Calculated properties

| Compound | System | Theory | Remark | Result |
|---|---|---|---|---|
| bilayer of a-ZrO2 on top of a-Al2O3 | O vacancy (charge +2; 5.2 Å into the amorphous Al2O3 from the interface; nearest its centre are O at 1.5 Å, Al at 1.9 Å and Al at 2.1 Å) in a stack | PBEsol on HSE06 geometries | atoms' shifts narrowly missed their lab check; one small model of the interface; includes a wider rearrangement of the stack | initial-state O 1s binding-energy shift caused by the defect (one atom 1.5 Å from the defect's centre) 1.48 eV; initial-state Al 2p binding-energy shift caused by the defect (one atom 1.9 Å from the defect's centre) 0.64 eV; initial-state Al 2p binding-energy shift caused by the defect (one atom 2.1 Å from the defect's centre) 0.93 eV; initial-state O 1s binding-energy shift caused by the defect (one atom 2.4 Å from the defect's centre) 1.15 eV; initial-state O 1s binding-energy shift caused by the defect (one atom 2.5 Å from the defect's centre, the lower in value of 2 sorts there) 0.52 eV; initial-state O 1s binding-energy shift caused by the defect (one atom 2.5 Å from the defect's centre, the higher in value of 2 sorts there) 1.38 eV |
| a-HfO2/ML-WSe2 | O dangling bond (backed by two Hf) (charge -1; 1.5 Å into the amorphous HfO2 from the interface; nearest its centre are O at 0.0 Å, Hf at 1.9 Å and Hf at 2.0 Å) in a stack | PBEsol on HSE06+D3(BJ) geometries | atoms' shifts narrowly missed their lab check; one small model of the interface | initial-state O 1s binding-energy shift caused by the defect (one atom 2.9 Å from the defect's centre) -0.26 eV; initial-state O 1s binding-energy shift caused by the defect (one atom 3.0 Å from the defect's centre) -0.30 eV; initial-state Se 3d binding-energy shift caused by the defect (one atom 3.1 Å from the defect's centre) -0.33 eV; initial-state Hf 4f binding-energy shift caused by the defect (one atom 3.5 Å from the defect's centre) -0.23 eV; initial-state O 1s binding-energy shift caused by the defect (mean over 2 atoms 3.9 Å from the defect's centre) -0.27 eV; initial-state O 1s binding-energy shift caused by the defect (one atom 4.0 Å from the defect's centre, the lower in value of 2 sorts there) -0.30 eV |
| Al2O3 on cation-terminated In0.5Ga0.5As(001) | As vacancy (charge +3; 1.9 Å into the In0.5Ga0.5As from the interface; nearest its centre are H at 1.3 Å, In at 2.5 Å and In at 2.9 Å) in a stack | PBEsol on HSE06 geometries | atoms' shifts narrowly missed their lab check; one small model of the interface; the alloy is an ordered stand-in; includes a wider rearrangement of the stack; a bond of the stack has broken | initial-state O 1s binding-energy shift caused by the defect (one atom 3.7 Å from the defect's centre) 0.96 eV; initial-state As 3d binding-energy shift caused by the defect (mean over 2 atoms 4.0 Å from the defect's centre) 0.71 eV; initial-state O 1s binding-energy shift caused by the defect (one atom 4.1 Å from the defect's centre) 0.53 eV; initial-state As 3d binding-energy shift caused by the defect (one atom 4.1 Å from the defect's centre) 0.65 eV; initial-state As 3d binding-energy shift caused by the defect (one atom 4.2 Å from the defect's centre) 0.67 eV; initial-state As 3d binding-energy shift caused by the defect (one atom 4.3 Å from the defect's centre, the lower in value of 2 sorts there) 0.41 eV |
| Si4O5N2 film on the Si(001) substrate | N vacancy (charge +1; 1.0 Å into the amorphous Si4O5N2 from the interface; nearest its centre are O at 0.3 Å, Si at 1.7 Å and Si at 1.9 Å) in a stack | PBEsol on HSE06 geometries | atoms' shifts narrowly missed their lab check; one small model of the interface; atoms move off their sites | initial-state O 1s binding-energy shift caused by the defect (one atom 2.7 Å from the defect's centre, the higher in value of 2 sorts there) 0.50 eV; initial-state N 1s binding-energy shift caused by the defect (one atom 2.9 Å from the defect's centre, the lower in value of 2 sorts there) 0.28 eV; initial-state N 1s binding-energy shift caused by the defect (one atom 2.9 Å from the defect's centre, the higher in value of 2 sorts there) 0.34 eV; initial-state O 1s binding-energy shift caused by the defect (one atom 2.9 Å from the defect's centre) 0.37 eV; initial-state O 1s binding-energy shift caused by the defect (one atom 3.2 Å from the defect's centre) 0.26 eV; initial-state Si 2p binding-energy shift caused by the defect (one atom 3.3 Å from the defect's centre) 0.27 eV |
| SiO2/Si0.75Ge0.25(001) system with the in-plane lattice parameter fixed to that of Si | interstitial H (charge +1; 4.5 Å into the amorphous SiO2 from the interface; nearest its centre are H at 0.0 Å, O at 1.0 Å and Si at 2.3 Å) in a stack | PBEsol on HSE06 geometries | atoms' shifts narrowly missed their lab check; one small model of the interface; the alloy is an ordered stand-in | initial-state O 1s binding-energy shift caused by the defect (one atom 3.1 Å from the defect's centre, the lower in value of 2 sorts there) 0.55 eV; initial-state O 1s binding-energy shift caused by the defect (one atom 3.1 Å from the defect's centre, the higher in value of 2 sorts there) 1.19 eV; initial-state O 1s binding-energy shift caused by the defect (one atom 3.3 Å from the defect's centre, the lower in value of 2 sorts there) 0.64 eV; initial-state O 1s binding-energy shift caused by the defect (mean over 2 atoms 3.3 Å from the defect's centre, the higher in value of 2 sorts there) 1.26 eV; initial-state Si 2p binding-energy shift caused by the defect (one atom 3.3 Å from the defect's centre) 0.61 eV; initial-state Si 2p binding-energy shift caused by the defect (one atom 3.4 Å from the defect's centre) 0.82 eV |
| bilayer of a-Al2O3 on top of a-InGaZnO4 | O vacancy (charge +2; 6.4 Å into the amorphous InGaZnO4 from the interface; nearest its centre are O at 1.2 Å, Zn at 2.1 Å and Zn at 2.1 Å) in a stack | PBEsol on HSE06 geometries | atoms' shifts narrowly missed their lab check; one small model of the interface; includes a wider rearrangement of the stack; atoms move off their sites; the defect has rebonded away from its first site | initial-state O 1s binding-energy shift caused by the defect (one atom 2.5 Å from the defect's centre, the higher in value of 2 sorts there) 0.78 eV; initial-state O 1s binding-energy shift caused by the defect (one atom 3.0 Å from the defect's centre, the lower in value of 2 sorts there) 0.41 eV; initial-state O 1s binding-energy shift caused by the defect (one atom 3.0 Å from the defect's centre, the higher in value of 2 sorts there) 0.70 eV; initial-state Ga 2p binding-energy shift caused by the defect (one atom 3.2 Å from the defect's centre) 0.63 eV; initial-state O 1s binding-energy shift caused by the defect (one atom 3.4 Å from the defect's centre) 0.37 eV; initial-state Ga 2p binding-energy shift caused by the defect (one atom 3.5 Å from the defect's centre) 0.31 eV |
| TiN(001)/a-HfO2/a-SiO2/TiN(001) with 1.7 nm⁻² of excess O | Al on Hf's site (2.4 Å into the amorphous HfO2 from the electrode's outer plane; nearest its centre are Al at 0.0 Å, O at 1.8 Å and O at 1.9 Å) in a stack | PBEsol on r2SCAN geometries | atoms' shifts narrowly missed their lab check; one small model of the interface; includes a wider rearrangement of the stack | initial-state O 1s binding-energy shift caused by the defect (one atom 1.8 Å from the defect's centre) -0.26 eV; initial-state O 1s binding-energy shift caused by the defect (one atom 1.9 Å from the defect's centre, the lower in value of 2 sorts there) -0.32 eV; initial-state O 1s binding-energy shift caused by the defect (mean over 2 atoms 1.9 Å from the defect's centre, the higher in value of 2 sorts there) -0.18 eV; initial-state O 1s binding-energy shift caused by the defect (one atom 2.1 Å from the defect's centre) -0.06 eV; initial-state N 1s binding-energy shift caused by the defect (one atom 2.4 Å from the defect's centre) -0.14 eV; initial-state Hf 4f binding-energy shift caused by the defect (mean over 2 atoms 3.1 Å from the defect's centre, the lower in value of 2 sorts there) -0.15 eV |
| orthorhombic Hf0.5Zr0.5O2(100) on amorphous SiO2 | O vacancy (charge +2; 4.6 Å into the amorphous SiO2 from the interface; nearest its centre are Si at 2.3 Å, O at 2.4 Å and O at 2.5 Å) in a stack | PBEsol on HSE06 geometries | atoms' shifts narrowly missed their lab check; one small model of the interface; the alloy is an ordered stand-in; atoms move off their sites | initial-state O 1s binding-energy shift caused by the defect (one atom 3.7 Å from the defect's centre, the higher in value of 2 sorts there) 0.27 eV; initial-state O 1s binding-energy shift caused by the defect (one atom 3.9 Å from the defect's centre, the lower in value of 2 sorts there) 0.38 eV; initial-state O 1s binding-energy shift caused by the defect (one atom 3.9 Å from the defect's centre, the higher in value of 2 sorts there) 0.55 eV; initial-state Si 2p binding-energy shift caused by the defect (one atom 3.9 Å from the defect's centre) 0.59 eV; initial-state Si 2p binding-energy shift caused by the defect (one atom 4.0 Å from the defect's centre) 0.22 eV |
| amorphous Al2O3 on amorphous InGaZn4O7 | O vacancy (charge 0; 5.1 Å into the amorphous Al2O3 from the interface; nearest its centre are Al at 1.4 Å, Al at 1.7 Å and Al at 1.7 Å) in a stack | PBEsol on HSE06 geometries | atoms' shifts narrowly missed their lab check; one small model of the interface | initial-state O 1s binding-energy shift caused by the defect (one atom 2.7 Å from the defect's centre, the lower in value of 2 sorts there) 0.03 eV; initial-state O 1s binding-energy shift caused by the defect (one atom 2.7 Å from the defect's centre, the higher in value of 2 sorts there) 0.20 eV; initial-state O 1s binding-energy shift caused by the defect (one atom 3.0 Å from the defect's centre, the lower in value of 2 sorts there) -0.06 eV; initial-state O 1s binding-energy shift caused by the defect (one atom 3.0 Å from the defect's centre, the higher in value of 2 sorts there) 0.06 eV; initial-state O 1s binding-energy shift caused by the defect (one atom 3.2 Å from the defect's centre) 0.02 eV; initial-state O 1s binding-energy shift caused by the defect (one atom 3.3 Å from the defect's centre) 0.09 eV |
| m-HfO2(001) on a-SiO2 | O vacancy with added 2 H (charge 0; 1.2 Å into the monoclinic HfO2 from the interface; nearest its centre are H at 0.8 Å, H at 1.1 Å and Hf at 1.8 Å) in a stack | PBEsol on HSE06 geometries | atoms' shifts narrowly missed their lab check; one small model of the interface | initial-state O 1s binding-energy shift caused by the defect (one atom 2.9 Å from the defect's centre) 0.02 eV; initial-state O 1s binding-energy shift caused by the defect (one atom 3.0 Å from the defect's centre) 0.03 eV; initial-state O 1s binding-energy shift caused by the defect (one atom 3.2 Å from the defect's centre, the lower in value of 2 sorts there) 0.09 eV; initial-state O 1s binding-energy shift caused by the defect (one atom 3.2 Å from the defect's centre, the higher in value of 2 sorts there) 0.16 eV; initial-state O 1s binding-energy shift caused by the defect (one atom 3.3 Å from the defect's centre, the lower in value of 2 sorts there) -0.18 eV; initial-state O 1s binding-energy shift caused by the defect (mean over 2 atoms 3.3 Å from the defect's centre, the higher in value of 2 sorts there) 0.00 eV |
| SiO2/GaN (polar faces) | N dangling bond (backed by three Ga) (charge 0; spin moment 1 μB; 1.0 Å into the GaN from the interface at the N face (000-1) of GaN; nearest its centre are N at 0.0 Å, Ga at 1.9 Å and Ga at 1.9 Å) in a stack | PBEsol on HSE06 geometries | atoms' shifts narrowly missed their lab check; one small model of the interface | initial-state O 1s binding-energy shift caused by the defect (one atom 3.4 Å from the defect's centre) -0.08 eV |
| HfO2 film on the Si(001) substrate | O vacancy (charge +2; 4.2 Å into the amorphous HfO2 from the interface; nearest its centre are O at 0.1 Å, Hf at 2.0 Å and Hf at 2.1 Å) in a stack | PBEsol on HSE06 geometries | atoms' shifts narrowly missed their lab check; one small model of the interface; includes a wider rearrangement of the stack; atoms move off their sites; the defect has rebonded away from its first site; not converged with the cell's size | initial-state O 1s binding-energy shift caused by the defect (mean over 2 atoms 2.8 Å from the defect's centre) 0.41 eV; initial-state O 1s binding-energy shift caused by the defect (one atom 2.9 Å from the defect's centre) 0.41 eV; initial-state O 1s binding-energy shift caused by the defect (one atom 3.0 Å from the defect's centre) 0.38 eV; initial-state O 1s binding-energy shift caused by the defect (one atom 3.1 Å from the defect's centre) 0.43 eV; initial-state O 1s binding-energy shift caused by the defect (one atom 3.2 Å from the defect's centre) 0.34 eV; initial-state O 1s binding-energy shift caused by the defect (one atom 3.3 Å from the defect's centre) 1.09 eV |